According to r2SCAN meta-GGA, an O atom (bonded to 3 In and 1 Zn; 3.95 Å from the defect) at interstitial H (charge -1; as H on metal; nearest metals Ga at 1.6 Å, Ga at 2.5 Å, In at 2.7 Å, Ga at 3.2 Å and Ga at 3.8 Å) in amorphous InGaZnO4 of low density (5.24 g/cm³) (remark: such values missed their lab check; a learned potential made the glass; usually not the lowest form at this charge) has a ¹⁷O quadrupolar coupling constant C_Q of -2.59 MHz and a quadrupolar asymmetry parameter η<sub>Q</sub> of 0.77.

At the HSE06 on r2SCAN geometries level, an O atom (bonded to 1 In, 1 Ga and 2 Zn; to 1 In, 1 Ga and 1 Zn without the defect; 2.09 Å from the defect) at an O vacancy (charge +2; the missing O was bonded to 2 Ga and 1 Zn; nearest metals Ga at 1.7 Å, Zn at 1.9 Å, Ga at 1.9 Å, Zn at 3.3 Å and In at 3.3 Å) in amorphous indium gallium zinc oxide with an atomic ratio of In:Ga:Zn = 1:1:2 (remark: such values missed their lab check; a learned potential made the glass; the structure isn't a minimum in HSE06; includes a lasting rearrangement of the glass) shows a ¹⁷O quadrupolar coupling constant C_Q of 3.39 MHz.

According to r2SCAN meta-GGA, an O atom (bonded to 4 In; 2.75 Å from the defect) at an O vacancy holding two H (charge +2; as one H on metal and a hydroxyl; the missing O was bonded to 3 In and 1 Zn; nearest metals Zn at 1.9 Å, In at 2.1 Å, In at 2.2 Å, In at 2.4 Å and In at 3.6 Å) in amorphous In-Ga-Zn oxide (In:Ga:Zn = 4:1:1) (remark: such values missed their lab check; a learned potential made the glass) has a ¹⁷O quadrupolar coupling constant C_Q of 1.55 MHz and a quadrupolar asymmetry parameter η<sub>Q</sub> of 0.30.

At the r2SCAN meta-GGA level, an O atom (bonded to 4 Ga at 1.87 to 2.24 Å) in amorphous Ga2O3 (defect-free, quenched sample 2) (remark: such values missed their lab check; a learned potential made the glass) shows a ¹⁷O quadrupolar coupling constant C_Q of 2.88 MHz and a quadrupolar asymmetry parameter η<sub>Q</sub> of 0.71.

At the r2SCAN meta-GGA level, an O atom (bonded to 1 Ga and 3 Zn; 2.80 Å from the defect) at interstitial H (charge -1; as H on metal; nearest metals Ga at 1.6 Å, Zn at 2.1 Å, In at 2.7 Å, Zn at 3.2 Å and Ga at 3.3 Å) in amorphous indium gallium zinc oxide with an atomic ratio of In:Ga:Zn = 1:3:6 (remark: such values missed their lab check; a learned potential made the glass; usually not the lowest form at this charge; includes a lasting rearrangement of the glass) shows a ¹⁷O quadrupolar coupling constant C_Q of 2.51 MHz and a quadrupolar asymmetry parameter η<sub>Q</sub> of 0.76.

According to LAK on r2SCAN geometries, an O atom (bonded to 2 In and 2 Zn; 3.02 Å from the defect) at an O vacancy (charge 0; the missing O was bonded to 2 In and 2 Zn; nearest metals In at 1.7 Å, Zn at 2.3 Å, In at 2.5 Å, Zn at 2.6 Å and Zn at 3.1 Å) in amorphous In-Zn oxide (In:Zn = 1:3) (remark: such values missed their lab check; a learned potential made the glass; it may ionize in a larger cell; includes a lasting rearrangement of the glass) has a ¹⁷O quadrupolar coupling constant C_Q of 1.75 MHz.

At the HSE06 on r2SCAN geometries level, an O atom (neighbours Zn at 1.92 Å (which has 4 O), Zn at 1.94 Å (3 O), Zn at 2.05 Å (4 O), In at 2.14 Å (6 O); 2.52 Å from the defect) at an O vacancy (charge 0; the missing O was bonded to 2 In and 2 Zn; nearest metals Zn at 1.7 Å, In at 1.8 Å, In at 2.1 Å, Zn at 2.9 Å and Zn at 3.5 Å) in amorphous indium-zinc oxide (1:2 In:Zn) (remark: such values missed their lab check; a learned potential made the glass; it may ionize in a larger cell) shows a ¹⁷O quadrupolar coupling constant C_Q of -2.29 MHz and a quadrupolar asymmetry parameter η<sub>Q</sub> of 0.68.

At the HSE06 on r2SCAN geometries level, an O atom (bonded to 2 In and 1 Ga; 3.06 Å from the defect) at interstitial H (charge -1; as H on metal; nearest metals In at 1.9 Å, In at 2.0 Å, In at 2.4 Å, Ga at 2.7 Å and Ga at 3.2 Å) in amorphous In-Ga oxide (In:Ga = 2:1) (remark: such values missed their lab check; a learned potential made the glass; usually not the lowest form at this charge) shows a ¹⁷O quadrupolar coupling constant C_Q of 5.34 MHz.